Calculated properties

compound, symmetry, system, method, remark, result
the reaction NiCl2* + Si* → NiCl* + SiCl* on Ni/Si-terminated NiSi(111), -, -, harmonic transition-state theory on optB88-vdW//rev-vdW-DF2, the same calculation in rev-vdW-DF2 missed its lab check on barriers, "log10 k_fwd (s⁻¹ per site, unit coverages) at 200 °C 7.5; log10 k_fwd (s⁻¹ per site, unit coverages) at 300 °C 8.5; log10 k_fwd (s⁻¹ per site, unit coverages) at 400 °C 9.1; log10 of the reverse rate constant in s⁻¹ at 300 °C, per site at unit coverages 5.0"
sapphire (Al2O3), -, "Ru interstitial (Ru_i), total magnetic moment 2 μB for q = 0 and 1 μB for q = -1", DD-r²SCAN, "the spin is unsure; a lower electronic state was found; one charge is never the lowest (negative U); one vibration describes it poorly; from an extrapolated curve; such barriers missed their lab check, and real ones can be far lower", "ΔEb for electron capture, q = 0 (classical, from potential energy curves along the configuration coordinate) 0.42 eV; Marcus-theory energy barrier to electron capture, initial charge 0 0.07 eV; Marcus barrier for hole capture in charge state -1 2.12 eV"
adsorbate-free Ir (111) facet, -, "Cl atom (in CH3Cl2Si; bonded to Si, and to Ir of the surface) of reacted SiMeCl3 (split into CH3Cl2Si (on Ir) and Cl (on Ir)), surface coverage 0.98 nm⁻²", r²SCAN on r²SCAN+rVV10 geometries, other products may be lower, "Bader atomic charge q(Cl) in the electronic ground state -0.63 e; final-state partial charge on Cl from Bader analysis, including the charge of the core hole -0.06 e; Bader electron gain ΔN of the adsorbate in response to core ionization (overestimates the transferred charge) 0.66"
gas-phase reaction SiH3CH2CHCH2 → CH3CHCH2 + SiH2, -, -, ωB97M-V//PBE0-D3(BJ), not checked against measurements, ΔH_298K of reaction 220.4 kJ mol⁻¹
an isolated pair of neutral Ni and Ga atoms, -, "lowest electronic state found, classical scattering by the repulsive part of the potential, Ni striking Ga at rest, by laboratory energy", scalar-relativistic r²SCAN, not checked against measurements, nuclear stopping cross-section εn at an incident energy of 184 eV 322 eV Å²; nuclear stopping cross-section εn at an incident energy of 553 eV 611 eV Å²; nuclear stopping cross-section εn at an incident energy of 1842 eV 1080 eV Å²; nuclear stopping cross-section εn at an incident energy of 5525 eV 1650 eV Å²
amorphous InGaZnO4 (cooled at 270 K/ps), -, "O atom (bonded to 1 Ga and 2 Zn at 1.84 to 1.92 Å), defect-free, quenched sample 1", LAK on r²SCAN geometries, such values missed their lab check; a learned potential made the glass, ¹⁷O quadrupole coupling constant (C_Q) 4.45 MHz
Re segregant at the Al-terminated Mo(110)/α-Al2O3(0001) coincidence interface, -, "area per solute 0.77 nm², supercell with 11:4 surface cells, rotation angle 7.1°, in-plane strains in Al2O3 of 2.4% and -3.9%", r2SCAN, "not checked against measurements; an idealized interface, with no sites tried inside the Al2O3; the cell's two interfaces act on each other across the thin layer", "free-surface segregation energy of a substitutional solute in molybdenum, segregated to the Mo fracture surface (negative if bound) -0.18 eV"
bare Cu(111), -, "surface Cu atom (bonded to 9 Cu, and to Ga of the adsorbate; level with the adsorbate-free surface's top heavy atom; one of 3 alike) beside intact adsorbed GaCl, coverage 1.14 per nm²", r²SCAN+rVV10, -, d_min(Cu–Cu) 2.48 Å; longest Cu-Cu bond distance 2.57 Å; d(Cu–Ga_ads) 2.39 Å
near-interface oxygen vacancy in a-Al2O3/a-InGaZnO4, -, "0.2 Å into the amorphous InGaZnO4 from interface 1, total charge +2, reaction: H in the O vacancy + H on a nearby anion → the vacancy + H2", r2SCAN, one path at one site in one model; not checked against measurements, "ΔE‡ (forward) 1.46 eV; back-reaction barrier, Eb,rev 0.67 eV; reaction energy 0.78 eV"
Cl at an interstitial site in amorphous In-Ga-Zn oxide (In:Ga:Zn = 2:1:2 at. ratio), -, "site where it sits as a chloride ion in charge state -1, Cl bonded to Zn at 2.57 Å and In at 2.58 Å, EF at the CBM, relative to ½Cl2", HSE06, a learned potential made the glass; not checked against measurements; one site in one model, formation energy of the defect in the -1 charge state -1.27 eV
wurtzite BeO with Zn on 41.7% of the cation sites, -, "stress-free, one quasi-random Be28Zn20O48 cell", PBEsol, not checked against measurements, square of the thickness-mode electromechanical coupling factor kt 2.5 %
gaseous CuF(OH), -, name: fluoro(hydroxo)copper, ωB97M-V//ωB97X-D3(BJ), not checked against measurements; a ground state's spin is unsure, adiabatic ionization energy 11.13 eV
(2×1)-reconstructed germanium (100) surface with one chlorine atom bonded to each dimer atom, -, "recoil ejection of GeCl from the surface, GeCl with 3 Ge-Ge bonds to the surface given a translational kick straight out along the normal, its Ge starting 2.03 Å under the highest atom, in a 1.28 nm² cell at 0 K", r²SCAN+rVV10 on r²SCAN geometries, the same calculation in r2SCAN missed its lab check on differences between elements' cohesive energies, energy required to fully detach neutral GeCl without re-optimisation of either fragment 5.09 eV
SiH3(NiPr2) adsorbed on hydroxylated α-cristobalite SiO2(101) with 4.9 single Si–OH groups per nm², -, "not dissociated, surface concentration 0.61E14 cm-2", r²SCAN+rVV10, -, E_def(surface) 0.14 eV; ΔE_def of the adsorbate 0.09 eV; interaction energy of the deformed adsorbate and surface -1.03 eV; nonlocal dispersion contribution to the adsorption energy -0.38 eV
BN, "F-43m, cubic", "C substituting for N (C_N), N_defect = 1e20 cm^-3, charge state -1, free-carrier scattering omitted", HSE06 (partly with r²SCAN force constants) + T-matrix and Boltzmann transport, the same calculation in r2SCAN missed its lab check on dopants that give free carriers; the defect's scattering is probably a little low, phonon thermal conductivity kph at room temperature for a Casimir length of 20 nm 68.7 W m⁻¹ K⁻¹; phonon thermal conductivity kph at room temperature for a Casimir length of 100 nm 222 W m⁻¹ K⁻¹; phonon thermal conductivity kph at room temperature for a Casimir length of 1000 nm 567 W m⁻¹ K⁻¹
Si44N62H26 model of a-SiN:H with 20% hydrogen content, -, "one CO2 molecule, static geometry at the minimum-energy site of one simulation cell, centre 2.11 Å from the closest atom of the guest-free glass, closest contact O···H = 2.07 Å", r²SCAN+rVV10, "the glass is a bond-switching model; for the intact gas, which may also react with the glass", "ω_harm of the guest (highest mode, fixed host) 2400 cm⁻¹; 2nd largest harmonic wavenumber of the guest species with the host immobilized 1350 cm⁻¹; guest harm. vib. freq. (3rd highest, glass fixed) 590 cm⁻¹; harmonic vibrational frequency of the guest's 4th highest mode with the glass atoms frozen 550 cm⁻¹; harmonic vibrational frequency of the guest's 5th highest mode with the glass atoms frozen 200 cm⁻¹; harmonic vibrational frequency of the guest's 6th highest mode with the glass atoms frozen 170 cm⁻¹"